DFT results

Formula & Space group & Method & Energy of formation [eV/atom] \\
\hline
In5Se8 & P-42m & r²SCAN+rVV10 & -0.57 \\